Calculated properties

PBE+D3 run on GaTeCl (space group Pnnm, orthorhombic), 2D sheet, 2 layers finished: electron affinity = 4.2 eV
GGA-PBE run on Al2GaAs3 (space group P3m1, trigonal), (11-20) face, 8.0 Å film finished: electron affinity = 4.0 eV
HSE06@PBE run on Pb2Si3C5 (space group C2, monoclinic), (100) face, 3.7 Å film finished: electron affinity = 3.4 eV
DFT-LDA run on ordered InP0.5As0.5 (space group R3m, rhombohedral), (11-20) face, 10.6 Å film finished: electron affinity = 4.2 eV
GGA-PBEsol run on VGaC2 (space group R3m, rhombohedral), (11-20) face, 6.6 Å film finished: electron affinity = 3.9 eV
LAK run on silver nitrite (space group Imm2, orthorhombic), 2D sheet, 3 layers finished: electron affinity = 5.8 eV
DFT-LDA run on Ga3P2As (space group I-4m2, tetragonal), (100) face, 5.8 Å film finished: electron affinity = 5.2 eV
GGA-PBEsol run on GaInPSb (space group R3m, rhombohedral), (11-20) face, 8.4 Å film finished: electron affinity = 4.0 eV
HSE06@PBE run on hexagonal La2O3 (space group P-3m1), (0001) surface, 6.2 Å film finished: electron affinity = 1.3 eV; vs experiment: La2O3 (P-3m1): electron affinity = 1.9 eV
GGA-PBE run on tin dioxide (space group P3_221, trigonal), (0001) face, 10.4 Å film finished: electron affinity = 5.5 eV; vs experiment: SnO2 (rutile, P42/mnm): electron affinity = 4.5 eV (approximate, from conduction band minimum versus vacuum)
GGA-PBE run on ordered CrBr1.5Cl1.5, 2D sheet (remark: doubtful) finished: electron affinity = 4.5 eV
RPBE run on cubic cadmium selenide (space group F-43m, cubic), (110) face, 4.3 Å film finished: electron affinity = 3.6 eV; vs experiment: CdSe (wurtzite, P63mc): electron affinity = 4.95 eV (300 K)